DFT results

## HgWO4 (mercury tungstate) (C2/c)
r2SCAN meta-GGA results
splitting of the top two valence bands: 0.00 eV

## CaLu2S4 (Pnma)
r2SCAN meta-GGA results
splitting of the top two valence bands: 0.13 eV

## C16H13ClN2S (P-1)
r²SCAN+rVV10 results
splitting of the top two valence bands: 0.24 eV

## LiTlSrCl4 (P21/m)
r²SCAN+rVV10 results
splitting of the top two valence bands: 0.00 eV

## Cd2SeS (P-4m2)
r²SCAN+rVV10 results
splitting of the top two valence bands: 0.00 eV

## KTlGeSe3 (C2/m)
r²SCAN+rVV10 results
splitting of the top two valence bands: 0.07 eV

## ordered CdSe0.75S0.25 (Pmn21)
r²SCAN+rVV10 results
splitting of the top two valence bands: 0.00 eV

## TlHgBrF2 (P21/m)
r²SCAN+rVV10 results
splitting of the top two valence bands: 0.09 eV

## C7H8O (P21)
r²SCAN+rVV10 results
splitting of the top two valence bands: 0.00 eV

## C19H14Cl2N2O (P-1)
r²SCAN+rVV10 results
splitting of the top two valence bands: 0.01 eV

## C9H8ClN9O6 (P-1)
r²SCAN+rVV10 results
splitting of the top two valence bands: 0.00 eV

## Cs2SrAs2O7 (C2/c)
r2SCAN meta-GGA results
splitting of the top two valence bands: 0.00 eV

## AgVO2F2 (P21/m)
r2SCAN meta-GGA results
splitting of the top two valence bands: 0.00 eV

## LiAl5Se8 (P-42m)
r²SCAN+rVV10 results
splitting of the top two valence bands: 0.00 eV

## Tl2PdF6 (P-3m1)
r2SCAN meta-GGA results
splitting of the top two valence bands: 0.03 eV

## Sr3CdO4 (Cmmm)
r2SCAN meta-GGA results
splitting of the top two valence bands: 0.00 eV